Computed values

With r²SCAN, we obtain for a defect pair of interstitial hydrogen and vanadium on the silicon site in 4H-carborundum (space group P6₃mc) (4H polytype, charge 0, Cs symmetry, atom: the defect's H, with 1 C and 1 V as neighbours) a C–H–V bond angle of 127 degrees.